Task: estimate the revPBE+D3 result for Hg2SO4 (space group P2/c).
Answer: calculated E$_{g}$^dir 2.86 eV